(110) MgF₂ surface, reaction Mg* + F* + Ga(NMe2)3(g) → Mg(NMe2)* + GaF(NMe2)2(g) at a top Mg atom (originally bonded to 5 F), surface area of 1.58 nm² per cell by ωB97M-V//r2SCAN+rVV10 (remark: not checked against measurements) -> reaction energy of the ligand's uptake 1.72 eV
fluorinated monoclinic ZrO2(-111), with 18.0 F per nm², reaction Zr* + F* + Ga(NMe2)3(g) → Zr(NMe2)* + GaF(NMe2)2(g) at a top Zr atom (originally bonded to already come out onto the surface, 6.4 Å from its site, and has 6 F), in a rebuilt form of the surface, 1.33 nm² cell by r2SCAN+rVV10 (remark: not checked against measurements; includes a rearrangement of the surface; the surface has many rebuilt forms, and lower ones may exist; the surface is metastable, as it has a lower form) -> reaction energy of the ligand's uptake -0.01 eV